Relaxed structures from a DFT study of the gas-phase insertion SiH2I2 + SiF2 → SiH2ISiF2I

They can include metastable forms and fragments. Learned potentials proposed many of the starting structures.

A free molecule (2 F, 2 H, 2 I and 2 Si atoms, singlet), relaxed in ωB97X-D3(BJ):
8
pbc="F F F"
F -1.952 1.18 0.666
Si -1.057 -0.112 0.406
F -1.901 -1.062 -0.551
I -0.695 -1.235 2.49
Si 0.965 0.451 -0.58
H 1.737 1.331 0.327
H 0.775 1.095 -1.9
I 2.127 -1.648 -0.859
